crystal; space group; case; method; volume [Å³ per atom]
SrCa3Si8; C222; -3.6% uniaxial strain along [010]; PBEsol; 20.5